rev-vdW-DF2 gives NbPt2Se6 in P-3m1 an electronic DOS in a window of about ±0.2 eV centered on the Fermi energy of 0.373 states/eV per atom.
DFT (PBE) gives FeOsWB₂ in Pnnm a mean atomic volume of 10.4 Å³/atom.
DFT (PBE) predicts that Rh₄ScY₃ in Im3̄m has a mass per unit volume of 7.738 g/cc, a mean nearest-neighbor separation of 2.932 Å, a unit cell dimension a of 6.771 Å and a mean Rh-site bond distance (CN = 8) of 2.932 Å.
LAK predicts that Zn5Se2Te3 in I-4m2 has a calculated lowest direct bandgap of 1.636 eV.
vdW-DF-C09 gives CuAgSr₄O₈ in C2/m (-4.5% biaxial strain in (001), no Poisson relaxation) (remark: doubtful) an electronic DOS in a window of about ±0.4 eV centered on the Fermi energy of 0.291 states/eV per atom.
GFN1-xTB (tight binding) gives InAl2P3 in P3m1 a mean atomic volume of 23.1 Å³/atom.
DFT (PBEsol) gives SnGaZn₃Pt₃ in Amm2 (remark: doubtful: it includes the strain energy of another functional's geometry) a formation energy of -0.35 eV atom⁻¹.
SevenNet-l3i5 (machine-learned potential) gives α-cristobalite silica in P4₁2₁2 a formation energy of -2.80 eV atom⁻¹. Measurements on it find a formation enthalpy of -909 kJ/mol, or -3.14 eV/atom (α-cristobalite, 298 K).
DFT (r2SCAN) predicts that TlKCl₂ in P3̄m1 has a ΘD (elastic) of 146.5 K.
DFT (LDA) gives tetragonal barium titanate in P4mm (uniaxially strained by -4.5% along [001], zero transverse strain) a directionally averaged hole effective mass (harmonic mean) of 1.143 m_0.
DFT (r2SCAN) predicts that AlInSc₅N₇ in Cm has an average electron effective mass of 0.43 m_0.
MS2 gives Mo₃O in P3̄1c (remark: doubtful: it includes the strain energy of another functional's geometry) a formation energy of -0.26 eV atom⁻¹.